GdAgO2 in No. 166 | PBEsol | maximum spin magnetic moment on a single atom 6.845 μ_B